Calculated properties

We ran r²SCAN+rVV10 on CsCdAuTe2 (Cmme) and found that its nearest neighbours (Au–Te) is 2.58 Å, its nearest neighbours (Cd–Te) is 2.87 Å and its nearest neighbours (Cs–Te) is 3.97 Å. We ran r2SCAN meta-GGA on Mg₄Pt₃ (R-3m, no. 166) and found that its formation energy is -0.81 eV per atom.